First-principles data

Within PBEsol, Ga₂SbN₂As (P3m1) (remark: without LO-TO splitting) is found to have a highest Γ-point phonon frequency of 560 cm⁻¹.
MgNi₂Al (P4/mmm) (+2.25% uniaxial deformation along [110]) was studied in r²SCAN (remark: without LO-TO splitting), where its highest Γ-point phonon frequency equals 334 cm⁻¹.
Within HSE06, PbB₂HfSe₆ (R-3) (remark: without LO-TO splitting) is found to have a highest Γ-point phonon frequency of 731 cm⁻¹.
Al5N3P2 (R3m) was studied in r²SCAN (remark: without LO-TO splitting), where its highest Γ-point phonon frequency equals 762 cm⁻¹.
BaRuAs (P4/nmm) was studied in HSE06 (remark: without LO-TO splitting), where its highest Γ-point phonon frequency equals 278 cm⁻¹.
ScAu₂Si₂ (I4/mmm) was studied in HSE06 (remark: without LO-TO splitting), where its highest Γ-point phonon frequency equals 543 cm⁻¹.
Within SevenNet-l3i5+D3(BJ) (machine-learned potential), NaAcSbH (P-6m2) (+2% uniaxial deformation along [0001]) (remark: without LO-TO splitting) is found to have a highest Γ-point phonon frequency of 837 cm⁻¹.
MgZnPb₂As₄ (I-4) was studied in MACE-MPA-0 (machine-learned potential) (remark: without LO-TO splitting), where its highest Γ-point phonon frequency equals 307 cm⁻¹.